First-principles data

- aluminum indium gallium arsenide (AlIn7Ga4As12) (P1): r2SCAN (remark: doubtful: it includes the strain energy of another functional's geometry) alloy formation enthalpy from the Cm parent compounds In2GaAs3 and Al2GaAs3 4.748 meV per atom